DFT results

When the gas-phase formation of MoOCl₃I and HCl from MoOCl₄ and HI by protonolysis is calculated with CCSD(T)//ωB97X-D3(BJ) (remark: the same calculation in ωB97M-V missed its lab check on transition metals' reaction enthalpies), the reaction enthalpy at 298 K is -7.5 kJ/mol.
We ran harmonic transition-state theory on RPBE//rev-vdW-DF2 on the elementary step CH₃CH₂I* + * → C₂H₅* + I* on Ni(111) (remark: only an estimate, as no saddle converged) and found that its log10 of the forward rate constant in s⁻¹ (200 °C) is 5.4, its log10 of the forward rate constant in s⁻¹ (300 °C) is 6.7, its log10 of the forward rate constant in s⁻¹ (400 °C) is 7.6, its log10 of the backward rate constant in s⁻¹ (300 °C, per site at unit coverages) is -0.3 and its log10 of the reaction probability per collision from the gas (300 °C) is -8.5.
When a C atom (in C4H10O3P; bonded to 2 H, C and P) of reacted BuPO3H2 (split into C4H10O3P (on Zr) and H (on O)) on hydroxylated monoclinic ZrO2(-111), with 4.5 bridging OH per nm² (coverage 0.75 per nm²) is calculated with r2SCAN on r2SCAN+rVV10 geometries (remark: other products may be lower), the Bader charge of C (ground state) is -0.58 e, the Bader charge of C (with the core hole, counting its charge) is -1.36 e and the adsorbate's gain of Bader electrons with the core hole (which overstates the charge transfer) is 0.13.
When gaseous GeCp(OH)⁺ (doublet, rearranged, cation of: (cyclopentadienyl)(hydroxo)germanium) is calculated with ωB97X-D3(BJ), the shortest Ge-C distance is 2.278 Å and the Ge-O distance is 1.751 Å.